Simulation summary

alpha-quartz SiO2 (space group P3221), Mg on Si's site next to interstitial Li, in its lowest form at each charge by HSEsol (remark: not checked against measurements) → relaxation volume (charge 0) 25.0 Å³
Mo3Si (space group Pm-3n), interstitial N, most stable site, N next to 1 Si and 2 Mo by r²SCAN (remark: rough, from a coarse k-mesh) → relaxation volume 9.4 Å³